[HSE06@PBE] InGaAl2Sb4 (space group No. 25): theoretical band-gap energy = 1.09 eV
[GGA-PBEsol] TaNbCo4 (space group No. 216), AFM, alternating (001) planes: atomic volume = 12.2 Å^3/atom
[GGA-PBE] TiSnS4, isolated sheet, biaxially strained in plane by +2%: ionization energy = 6.55 eV
[GGA-PBEsol] Zr3Cl4F2, isolated sheet: theoretical lowest direct bandgap = 1.294 eV
[LAK] VNbN2 (space group P3m1): N(E) within ~0.2 eV of E_F = 0.416 states/eV per atom, ⟨v_F⟩ = 2.923 10⁵ m/s
[GGA-PBE] CaHfAg2Sn4 (space group No. 123), [110] axis strained uniaxially by -1.5%: N(E) within ~0.2 eV of E_F = 0.417 states/eV per atom, E(ε) − E(0) = 1.516 meV per atom, applied uniaxial stress (σ > 0 for tension) = -1.355 GPa
[GGA-PBE] GaAlO3 (space group Pmn21), +0.5% biaxial strain in the (001) plane: average electron effective mass = 0.38 m_e
[GGA-PBEsol] SiGe (space group Ama2), -0.8% uniaxial strain along [100]: theoretical lowest direct bandgap = 0.291 eV